First-principles data

* amorphous oxide of In and Ga in the atomic ratio 1:2, Ga atom (neighbours O at 1.88, 1.91, 1.92 and 1.93 Å; H at 1.72 Å; nearest metal Ga at 2.83 Å; 1.72 Å from the defect) at interstitial H (charge -1; as H on metal; nearest metals Ga at 1.7 Å, In at 2.1 Å, Ga at 2.5 Å, Ga at 3.1 Å and Ga at 3.4 Å): r²SCAN (remark: not checked against measurements; a learned potential made the glass; usually not the lowest form at this charge; without the cell's charged background, about 0.2 eV higher per unit of positive charge; with the core hole its sign may differ) initial-state contribution to the Ga 1s binding energy shift from the average over Ga atoms in the defect-free film -0.06 eV, change in the atom's initial-state Ga 1s binding energy on introducing the defect -0.20 eV
* amorphous Ga-Zn oxide (Ga:Zn = 1:1), Ga atom (bonded to 4 O; 3.38 Å from the defect) at an O vacancy holding one H (charge +1; as H on metal; the missing O was bonded to 2 Ga and 1 Zn; nearest metals Ga at 1.5 Å, Ga at 2.1 Å, Zn at 2.3 Å, Ga at 3.3 Å and Ga at 3.4 Å): r²SCAN (remark: not checked against measurements; a learned potential made the glass; without the cell's charged background, about 0.2 eV higher per unit of positive charge; with the core hole its sign may differ) initial-state contribution to the Ga 1s binding energy shift from the average over Ga atoms in the defect-free film 0.75 eV, change in the atom's initial-state Ga 1s binding energy on introducing the defect 0.12 eV